Relaxed structures from a DFT study of these cases:
- bulk polar (Pca21) Hf0.5Zr0.5O2; ordered alloy, stress-free
- bulk fcc Pt; stress-free
- a shorted capacitor of polar (Pca21) Hf0.5Zr0.5O2 (111) between Pt(111) electrodes; 6 cation planes thick, ordered alloy, fcc Pt strained to fit the film, abrupt single-domain model

They can include metastable forms, forms that only their symmetry keeps from distorting, and reference structures, such as a clean host or a free molecule. Many lattices were held, and may come from another functional. Learned potentials proposed many of the starting structures, and made any amorphous part.

A periodic stack of film and electrode (12 Hf, 47 O, 35 Pt and 12 Zr atoms), relaxed in r2SCAN+rVV10 with its third lattice vector free:
106
Lattice="-3.4862 6.227 0 -7.2698 0 0 -2.2785 -2.6591 30.0712" pbc="T T T"
Hf -2.099 2.785 0.157
O -3.85 1.55 0.57
O -9.418 4.865 0.942
O -7.419 2.586 1.025
O -0.989 -0.088 1.733
O -5.063 3.212 2.04
O -7.25 5.77 2.162
O -2.297 2.757 2.319
Hf -3.954 1.562 2.751
Zr -7.656 1.661 2.83
O -5.89 0.684 2.895
Zr -9.079 4.798 2.974
Hf -5.569 4.881 3.042
O -7.37 3.662 3.596
O -2.12 0.763 3.811
O -3.637 4.613 3.934
O -4.472 2.047 4.706
O -7.23 1.698 5.147
O -8.504 5.359 5.059
O -5.768 4.867 5.239
Zr -1.797 0.709 5.825
O -9.36 2.86 5.816
Hf -7.427 3.707 5.772
Zr -3.901 3.763 5.824
Hf -5.558 0.787 6.031
O -7.369 -0.437 6.454
O -3.591 0.612 6.841
O -5.6 2.847 6.849
O -8.007 4.256 7.788
O -8.528 1.259 7.881
O -3.328 3.905 8.206
O -5.69 0.594 8.316
O -5.555 4.924 8.537
Hf -7.512 -0.329 8.637
Zr -3.724 -0.247 8.728
Zr -5.234 2.841 8.932
Hf -8.978 2.849 8.963
O -3.496 1.713 9.426
O -7.054 2.633 9.778
O -8.03 0.162 10.497
O -4.677 3.493 10.801
O -3.554 -0.399 10.855
O -9.201 3.143 11.019
O -5.58 0.866 11.559
Hf -3.653 1.792 11.641
Zr -7.363 1.856 11.786
Hf -5.264 5.097 11.956
Zr -8.709 5.006 12.171
O -6.894 3.833 12.399
O -9.157 1.007 12.613
O -10.631 5.009 12.632
O -4.34 2.495 13.322
O -4.344 -0.362 13.762
O -6.96 1.889 13.937
O -8.944 3.521 13.991
O -1.888 -1.09 14.114
Zr -10.812 3.948 14.709
Hf -7.061 3.984 14.685
Zr -8.614 0.881 14.807
Hf -5.233 1.073 14.918
O -6.824 -0.282 15.022
O -3.215 1.616 15.363
O -5.355 3.081 15.52
Pt -3.955 -1.217 17.175
Pt -7.981 2.337 17.242
Pt -8.588 -0.339 17.406
Pt -10.012 4.12 17.447
Pt -3.286 1.452 17.484
Pt -5.957 0.523 17.557
Pt -5.423 3.259 17.582
Pt -7.487 -1.167 19.89
Pt -4.877 -0.295 19.946
Pt -9.551 0.617 19.867
Pt -6.945 1.512 19.885
Pt -4.305 2.385 19.882
Pt -8.936 3.279 19.875
Pt -6.34 4.176 19.866
Pt -8.536 -0.285 22.246
Pt -10.563 1.486 22.245
Pt -3.876 -1.185 22.297
Pt -5.907 0.579 22.342
Pt -7.92 2.369 22.266
Pt -5.313 3.259 22.265
Pt -9.978 4.15 22.285
Pt -2.862 -2.091 24.623
Pt -9.535 0.573 24.625
Pt -11.57 2.333 24.62
Pt -8.975 3.246 24.634
Pt -7.516 -1.215 24.659
Pt -6.928 1.461 24.659
Pt -4.897 -0.341 24.774
Pt -10.568 1.438 26.96
Pt -7.958 2.333 27.026
Pt -5.325 3.253 27.017
Pt -3.905 -1.249 27.096
Pt -8.508 -0.327 27.094
Pt -5.925 0.561 27.115
Pt -6.509 -2.134 27.178
O -10.565 1.363 28.993
O -3.805 -1.519 29.205
O -6.041 1.045 29.326
O -8.363 -1.92 29.686
O -8.206 2.181 29.937
Hf -6.254 3.069 29.86
Zr -7.872 0.057 30.016
Zr -10.062 3.105 29.976
